crystal; case; method; remark; stable charge across the gap of Si0.5Ge0.5 [e]
Si dangling bond (backed by three O) with added NH2 near the interface of SiO2 on Si0.5Ge0.5(001) strained to Si; 3.2 Å into the amorphous SiO2 from interface 2; HISS; "one site in one model; shallow levels aren't counted; a lower structure may be missing; its depth differs with its charge"; 0.00